Calculated properties

PBEsol+DMFT gives Al4PtNi (P2/m) a largest local d moment surviving at long times in the paramagnet of 0.065 μB, a largest equal-time local magnetic moment of any d shell of 0.953 μB and a quasiparticle mass enhancement 1/Z of 1.086.